| formula | system | method | remark | result |
|---|---|---|---|---|
| an isolated pair of neutral Si and Co atoms | lowest electronic state found, the interaction energy over the bare nuclei's repulsion | scalar-relativistic r2SCAN | not checked against measurements; r2SCAN's free Co atom has a configuration that isn't the lowest in CCSD(T) | screening function (1.4 Å apart) 0.00151; screening function (1.5 Å apart) 0.000690; screening function (1.6 Å apart) 4.17e-05; screening function (1.8 Å apart) -0.000741; screening function (2 Å apart) -0.00110 |
| pair of neutral Ne and Cu atoms in vacuum | lowest electronic state found, interaction energy divided by the bare nuclear Coulomb repulsion | scalar-relativistic r2SCAN | not checked against measurements | screening function (1.6 Å apart) 0.000815; screening function (1.8 Å apart) 0.000389; screening function (2 Å apart) 0.000203; screening function (2.2 Å apart) 0.000112; screening function (2.4 Å apart) 6.15e-05; screening function (2.6 Å apart) 3.2e-05 |